DFT (PBEsol) gives hexagonal MoHfN$_2$ in P$\bar{6}$m2, hexagonal an elastic Debye temperature of 610.9 K.

DFT (PBEsol) gives orthorhombic Al$_2$GaN$_3$ in Cmc2$_1$, orthorhombic an elastic Debye temperature of 776.3 K.

DFT (PBEsol) predicts that orthorhombic Cr$_2$PAs in Pmn2$_1$, orthorhombic has an elastic Debye temperature of 595.0 K.

PET-MAD-S 1.6 (machine-learned potential) predicts that tetragonal HfGeSi$_4$N$_8$ in I$\bar{4}$, tetragonal has an elastic Debye temperature of 619.8 K.

PET-OMat-S (machine-learned potential) gives monoclinic PbSnSi$_4$C$_3$Ge$_3$ in Cm, monoclinic an elastic Debye temperature of 319.5 K.

MACE-MPA-0 (machine-learned potential) gives tetragonal Pb$_2$BiLa in P4/mmm, tetragonal an elastic Debye temperature of 126.2 K.

PET-MAD-S 1.6 (machine-learned potential) predicts that Zn2Hg2S3Se in Pmm2 has an elastic Debye temperature of 214.6 K.

DFT-LDA gives zinc-blende GeC in F-43m an elastic Debye temperature of 762.0 K.

DFT (PBE) predicts that cubic KCs$_3$Cl$_4$ in Im$\bar{3}$m, cubic has an elastic Debye temperature of 154.1 K.

DFT (PBE) predicts that orthorhombic Ga$_2$AlInSb$_4$ in Pmm2, orthorhombic (remark: doubtful) has an elastic Debye temperature of 228.0 K.

SevenNet-l3i5 (machine-learned potential) predicts that NaLi3B4O8 in P1 has an elastic Debye temperature of 511.8 K.

PET-OMat-S (machine-learned potential) predicts that orthorhombic SnSi$_2$CGe$_2$ in Imm2, orthorhombic has an elastic Debye temperature of 418.8 K.

PET-OMat-S (machine-learned potential) gives monoclinic AgP$_2$BiSe$_6$ in P2$_1$, monoclinic an elastic Debye temperature of 124.8 K.

PET-OMAD-S+D3(BJ) (machine-learned potential) gives orthorhombic Mg$_3$CdSe$_2$Te$_2$ in Cmm2, orthorhombic an elastic Debye temperature of 174.9 K.

DFT (PBEsol) predicts that monoclinic W$_6$C$_5$ in C2/m, monoclinic has an elastic Debye temperature of 541.7 K.

MACE-MPA-0 (machine-learned potential) predicts that rhombohedral Ga$_2$ScInO$_6$ in R3, rhombohedral has an elastic Debye temperature of 525.1 K.

MACE-MPA-0 (machine-learned potential) predicts that rhombohedral Sn$_3$Zn$_2$Mg$_2$GeO$_{12}$ in R3, rhombohedral has an elastic Debye temperature of 479.9 K.

DFT-LDA gives TeSe in C2 an elastic Debye temperature of 213.3 K.

SevenNet-0+D3(BJ) (machine-learned potential) gives Li8SiGeO8 in Amm2 an elastic Debye temperature of 650.2 K.

SevenNet-l3i5 (machine-learned potential) predicts that orthorhombic ZnSnMg$_2$O$_4$ in Cmmm, orthorhombic has an elastic Debye temperature of 375.2 K.

DFT (r2SCAN) gives orthorhombic Ga$_2$PSb in Pmc2$_1$, orthorhombic an elastic Debye temperature of 336.0 K.

Stillinger-Weber (force field) gives cubic Hg$_3$CdTe$_4$ in P$\bar{4}$3m, cubic an elastic Debye temperature of 149.3 K.

DFT (PBE) predicts that hexagonal NbTiN$_2$ in P$\bar{6}$m2, hexagonal has an elastic Debye temperature of 735.8 K.

DFT (PBEsol) gives cubic ZnSrBaTeO$_6$ in F$\bar{4}$3m, cubic an elastic Debye temperature of 453.5 K.